Calculated properties

Q: What does GGA-PBEsol give for La_B in cubic BP (neutral, La relaxed off the site) (remark: from a small supercell, whose images affect the defect strongly)?
A: The d(La–P) for the 2 closest P neighboring La or its starting site is 2.57 Å, the distance r(La–P) to the 3rd nearest of the P atoms adjacent to La or to its site before relaxation is 2.58 Å, the d(La–B) for the 2 closest B neighboring La or its starting site is 2.69 Å and the d(La–P) for the 4th closest P atom among the neighbours of La and of its initial site is 2.75 Å.

Q: What does r²SCAN give for La on In's site in zinc-blende InP [F-43m] (neutral)?
A: The interatomic separation r(La-P) for the 4 P atoms closest to La is 2.81 Å and the force constant k of the La–P stretch (4 nearest P atoms) is 5.8 eV/Å².